Calculated properties

Al5 Zn1 (Pmma) / SCAN / density of states within about 0.4 eV of the Fermi energy: 0.377 states/eV per atom